Calculated properties

ZrTiN₂ (P4/mmm, No. 123) / DFT-r2SCAN / enthalpy of formation -1.9 eV per atom
Hf₃NbO₈ (Amm2, No. 38) / DFT-r2SCAN (remark: doubtful: it includes the strain energy of another functional's geometry) / enthalpy of formation -3.4 eV per atom
NaBi₂NbO₆ (P4mm, No. 99) / DFT (LDA) / enthalpy of formation -2.0 eV per atom
TiSi₅N₈ (R3̄m, No. 166) / DFT-PBE (remark: doubtful) / enthalpy of formation -0.9 eV per atom
Sb4S3Se3 (Pm) / PBE+D3(BJ) / enthalpy of formation -0.3 eV per atom
ZrWN₂ (P6̄m2, No. 187) / revPBE (remark: doubtful: it includes the strain energy of another functional's geometry) / enthalpy of formation -0.6 eV per atom
SnC (P63mc) / DFT-r2SCAN / enthalpy of formation 0.7 eV per atom
CoNi (Imma, No. 74) / DFT-PBEsol / enthalpy of formation 0.0 eV per atom
LiGaS₂ (P3m1, No. 156) / DFT-PBEsol / enthalpy of formation -0.9 eV per atom
Mg₄CdS₅ (R3m, No. 160) / MACE-MPA-0 (machine-learned potential) / enthalpy of formation -1.3 eV per atom
LuScO2Br2 (P4mm) / DFT (LDA) (remark: doubtful: it includes the strain energy of another functional's geometry) / enthalpy of formation -3.2 eV per atom
Sn₂GeSiO₈ (Cmm2, No. 35) / DFT-PBEsol / enthalpy of formation -2.0 eV per atom